Computed values

Cr3Pd [Pm-3n], on the lattice of V3Pd by GGA-PBEsol -> theoretical bandgap energy 0.0 eV
Ti2Co3Al2 [R3m] by EAM (force field) (remark: doubtful: it relaxed to a cell whose proportions differ from the given one's by over 8%) -> V/N 15 Å^3/atom
CoAgSb6 [R-3, rhombohedral] by HISS+SOC -> V/N 24 Å^3/atom
Pt2CuAl4 [C2/m, monoclinic] by HSE -> theoretical bandgap energy 0.0 eV
CaFe2Si2 [I4/mmm, tetragonal], -2% [001] uniaxial strain by HSE (remark: doubtful) -> V/N 15 Å^3/atom
Zr3W2 [I4/mmm, tetragonal] by r²SCAN -> compression modulus 123 GPa
Sc3Pt4Zn2 [C2/m, monoclinic] by r2SCAN+rVV10 -> formation energy from the elements -1.1 eV/atom
SrTaNO2 [Pmc2_1, orthorhombic], -1% [010] uniaxial strain by PET-MAD-S 1.6 (machine-learned potential) -> V/N 13 Å^3/atom
TiTaCo5Pt [Pmm2, orthorhombic] by MS-B86bl -> V/N 12 Å^3/atom
Cu2PbSe2Te [Imm2] by r²SCAN -> formation energy from the elements -0.2 eV/atom
HgPb2ZnSeTe3 [Pmm2, orthorhombic] by GGA-PBEsol -> V/N 36 Å^3/atom
Mg2RhAl3 [R-3m, rhombohedral], at a pressure of 10 GPa by GGA-PBEsol -> V/N 15 Å^3/atom